Q: What does DFT (PBEsol) give for titanium mononitride?
A: The formation energy is -2.0 eV per atom.
In the lab, TiN (Fm-3m) shows a formation enthalpy of -336.4 kJ/mol (cubic, 298 K).

Q: What does DFT (PBEsol) give for BaZnOSe (P3m1, #156) (remark: doubtful)?
A: The hole mass (harmonic mean over directions) is 0.342 m_e.

Task: estimate the EAM (force field) result for Ti<sub>5</sub>Ta (Cmmm, #65).
Answer: volume 18 Å³ per atom

Task: estimate the HSE06 hybrid DFT result for Zr<sub>4</sub>RhGe (I422, #97).
Answer: formation energy -0.7 eV per atom

Task: estimate the r2SCAN meta-GGA result for SrSnN<sub>2</sub> (I-42d, #122).
Answer: hole mass (harmonic mean over directions) 0.739 m_e and highest zone-centre vibration of the computed cell 676.2 cm⁻¹

Q: What does PET-OMat-S (machine-learned potential) give for AuAl<sub>4</sub>Si (P4/mmm, #123)?
A: The formation energy is -0.2 eV per atom.

Task: estimate the MACE-MPA-0 (machine-learned potential) result for ordered Mg<sub>0.25</sub>Cd<sub>0.25</sub>Zn<sub>0.5</sub>O (R3m, #160).
Answer: bulk modulus 109 GPa

Task: estimate the HSE06 hybrid DFT result for ordered Mg<sub>0.25</sub>Cd<sub>0.5</sub>Zn<sub>0.25</sub>Se (R3m, #160) (fixed MgCd<sub>2</sub>ZnS<sub>4</sub> cell).
Answer: calculated band gap 2.2 eV

Task: estimate the HSE06 hybrid DFT result for Zn₆SSeTe₄ (P3m1).
Answer: calculated smallest direct gap 1.494 eV

Task: estimate the HSE06 hybrid DFT result for LaY<sub>5</sub>Sc<sub>2</sub>O<sub>12</sub> (P1, #1).
Answer: volume 14 Å³ per atom

Q: What does N12 give for Ga<sub>4</sub>NP<sub>2</sub>Bi (Pmm2, #25)?
A: The density of states within about 0.2 eV of the Fermi level is 0.245 states/eV per atom.

Task: estimate the r2SCAN meta-GGA result for Au<sub>3</sub>TlTiS<sub>4</sub> (P-43m, #215).
Answer: static dielectric constant 11

Q: What does MVS give for AgCu<sub>4</sub>Sn (F-43m, #216)?
A: The density of states within about 0.2 eV of the Fermi level is 0.376 states/eV per atom.

Q: What does MACE-MPA-0 (machine-learned potential) give for MnZnSe<sub>2</sub> (R-3m, #166) (remark: not the ground state)?
A: The bulk modulus is 71 GPa.
In the lab, Zn0.5Mn0.5Se (alloy) shows a bulk modulus of 55 GPa (ultrasonic).

Task: estimate the HSE06 hybrid DFT result for Na<sub>2</sub>CdPbS<sub>2</sub>Se<sub>2</sub> (Fmm2, #42).
Answer: calculated band gap 1.2 eV

Task: estimate the HSE06 hybrid DFT result for Ta<sub>3</sub>Rh (Fm-3m, #225).
Answer: formation energy -0.3 eV per atom